crystal & case & method & remark & O K-edge XAS peak cross-section (1st of 2 peaks) [Mb] & O K-edge XAS peak cross-section (peak 2 of 2) [Mb] \\
\hline
amorphous InGaZnO4 & O atom (neighbours Ga at 1.85 Å (which has 4 O), Ga at 1.93 Å (5 O), In at 2.09 Å (4 O)), defect-free, quenched sample 7, 1 eV broadening, energy scale calibrated to ZnO's measured peak & LAK with a full core hole on r²SCAN geometries & not checked against measurements; a learned potential made the glass & 1.04 & 0.39 \\